With PBEsol, we obtain for Ni substituting for Au in AuCu (space group R-3m) (1 in 16) a density of states within about 0.4 eV of the Fermi level of 0.339 states/eV per atom. Calculations on In5AlAs6 (space group P-1) with rMS-RPBEl yield a density of states within about 0.4 eV of the Fermi level of 0.485 states/eV per atom. Calculations on tetragonal Ir-Rh-Ni-Al compound IrRhNi<sub>2</sub>Al<sub>4</sub> (space group P4/mmm) with LDA yield a density of states within about 0.4 eV of the Fermi level of 0.399 states/eV per atom. With PBEsol, we obtain for Pt substituting for Au in Sr8RhAu2 (space group C2/m) (1 in 6) a density of states within about 0.4 eV of the Fermi level of 0.656 states/eV per atom. With vdW-DF2, we obtain for Ag2PdSn (space group P-6m2) a density of states within about 0.4 eV of the Fermi level of 0.492 states/eV per atom. With r2SCAN, we obtain for Si<sub>Ge</sub><sup>×</sup> in monoclinic Ni<sub>2</sub>Co<sub>2</sub>GeSi<sub>3</sub> (space group Pm) (32-atom cell) a density of states within about 0.4 eV of the Fermi level of 0.311 states/eV per atom. Calculations on a neutral H interstitial in CaYPd6 (space group P-6m2) (24-atom cell) with optB88-vdW yield a density of states within about 0.4 eV of the Fermi level of 0.649 states/eV per atom. Calculations on Ta substituting for Nb in Nb2Pd9Bi (space group P4/mmm) (1 in 4) with HSE06 yield a density of states within about 0.4 eV of the Fermi level of 0.424 states/eV per atom. Calculations on hexagonal Ni-Co-Pt compound Ni<sub>6</sub>CoPt (space group P-6m2) with HSE12s (remark: doubtful: the cell isn't fully relaxed) yield a density of states within about 0.4 eV of the Fermi level of 0.412 states/eV per atom, a spin polarisation near the Fermi level of -40.51 %, a largest spin moment on one atom of 2.076 μB and an energy of mixing from Ni3Pt and Ni3Co in the P63/mmc structure of -7.971 meV/atom. With r2SCAN, we obtain for v<sub>V</sub><sup>×</sup> in trigonal hafnium vanadium aluminum carbide Hf<sub>3</sub>VAl<sub>2</sub>C<sub>2</sub> (space group P3m1) (32-atom cell) a density of states within about 0.4 eV of the Fermi level of 0.368 states/eV per atom. Calculations on As<sub>Si</sub> in γ-Nb<sub>5</sub>Si<sub>3</sub> (1 in 12) with PBEsol yield a density of states within about 0.4 eV of the Fermi level of 0.657 states/eV per atom. Calculations on a neutral Cu vacancy in MgSc4Ir2Cu (space group R-3m) (32-atom cell) with HISS yield a density of states within about 0.4 eV of the Fermi level of 0.523 states/eV per atom. Calculations on a neutral Ge vacancy (4-fold site) in Ge2SiC (space group R3m) (28-atom cell) with PBEsol (remark: doubtful: the average over energy may be far from the value at the Fermi level itself, and can even change the other way) yield a density of states within about 0.4 eV of the Fermi level of 0.137 states/eV per atom. With r2SCAN+SOC, we obtain for Sr4SnP (space group P4/mmm) a density of states within about 0.4 eV of the Fermi level of 0.376 states/eV per atom. Calculations on monoclinic manganese rhenium oxide Mn<sub>3</sub>ReO<sub>6</sub> (space group P2<sub>1</sub>/c) with r2SCAN+rVV10 (remark: not the ground state; doubtful: the run may have ended in a false, metastable or unconverged electronic or spin state) yield a density of states within about 0.4 eV of the Fermi level of 0.263 states/eV per atom and a spin polarisation near the Fermi level of -34.10 %. Calculations on rhombohedral zirconium zinc oxide Zr<sub>8</sub>ZnO<sub>9</sub> (space group R3) (far pair) with r2SCAN+SOC yield a density of states within about 0.4 eV of the Fermi level of 0.364 states/eV per atom. Calculations on C substituting for N (site 1 of 2) in Zr2Ti3RuN6 (space group C2/m) (16.7% C) with HSE06 yield a density of states within about 0.4 eV of the Fermi level of 0.312 states/eV per atom. With PBEsol, we obtain for a neutral Co-on-N antisite in Y2CoNiB2N2 (space group P-4m2) (32-atom cell) a density of states within about 0.4 eV of the Fermi level of 0.361 states/eV per atom. With vdW-DF, we obtain for Hf<sub>Zr</sub> in monoclinic Zr-Ni-Al compound ZrNi<sub>2</sub>Al<sub>5</sub> (space group C2/m) (1 in 4) (remark: doubtful) a density of states within about 0.4 eV of the Fermi level of 0.301 states/eV per atom. With HSE06, we obtain for orthorhombic Mn-Fe-Ga compound MnFeGa<sub>12</sub> (space group Amm2) a density of states within about 0.4 eV of the Fermi level of 0.235 states/eV per atom. With HSEsol, we obtain for tetragonal scandium platinum arsenide Sc<sub>2</sub>Pt<sub>8</sub>As (space group P4/mmm) a density of states within about 0.4 eV of the Fermi level of 0.305 states/eV per atom. Calculations on Ta<sub>Nb</sub><sup>×</sup> in rhombohedral calcium tantalum niobium nitride Ca<sub>3</sub>TaNb<sub>3</sub>N<sub>8</sub> (space group R-3m) (30-atom cell) with r2SCAN+SOC yield a density of states within about 0.4 eV of the Fermi level of 0.240 states/eV per atom. With PBEsol, we obtain for Ag<sub>Al</sub> in D03-ordered AlFe<sub>3</sub> (1 in 8) a density of states within about 0.4 eV of the Fermi level of 1.032 states/eV per atom, a spin polarisation near the Fermi level of -25.81 %, a net spin moment of the cell of 47.99 μB and a largest spin moment on one atom of 2.402 μB. Calculations on Pt<sub>Al</sub><sup>×</sup> in tetragonal Mg-Pt-Al compound MgPt<sub>2</sub>Al (space group P4/mmm) (32-atom cell) with r2SCAN yield a density of states within about 0.4 eV of the Fermi level of 0.246 states/eV per atom. Calculations on H<sub>i</sub><sup>×</sup> in tetragonal titanium tungsten germanide Ti<sub>2</sub>WGe<sub>2</sub> (space group P4/mbm) (30-atom cell) with r2SCAN+SOC yield a density of states within about 0.4 eV of the Fermi level of 0.411 states/eV per atom. Calculations on Ru<sub>Al</sub> in NiAs-type AlP (space group P6<sub>3</sub>/mmc) (1 in 18) with HSE06 yield a density of states within about 0.4 eV of the Fermi level of 0.139 states/eV per atom. Calculations on monoclinic Ti-V-Pd compound TiVPd<sub>4</sub> (space group C2/m) with WC yield a density of states within about 0.4 eV of the Fermi level of 0.861 states/eV per atom. Calculations on F<sub>i</sub><sup>×</sup> in monoclinic Sn<sub>2</sub>TaSSe<sub>5</sub> (space group Cm) (27-atom cell) with HSE06+D3(BJ) yield a density of states within about 0.4 eV of the Fermi level of 0.182 states/eV per atom. With PBEsol, we obtain for Re<sub>W</sub> (site 1 of 2) in tetragonal tantalum tungsten silicide TaW<sub>4</sub>Si<sub>10</sub> (space group I4/mmm) (12.5% Re) a density of states within about 0.4 eV of the Fermi level of 0.178 states/eV per atom. With HSE06, we obtain for V<sub>Sn</sub><sup>×</sup> (site 2 of 4) in trigonal Au-Cu-Sn compound AuCu<sub>7</sub>Sn<sub>8</sub> (space group P-3m1) (48-atom cell) a density of states within about 0.4 eV of the Fermi level of 0.290 states/eV per atom. Calculations on In substituting for W in WPt2 (space group Immm) (1 in 9) with PBEsol yield a density of states within about 0.4 eV of the Fermi level of 0.517 states/eV per atom. With v2-sregTM, we obtain for V<sub>Zn</sub><sup>×</sup> in cubic Ti-Au-Zn compound TiAuZn<sub>2</sub> (space group Fm-3m) (32-atom cell) a density of states within about 0.4 eV of the Fermi level of 0.725 states/eV per atom.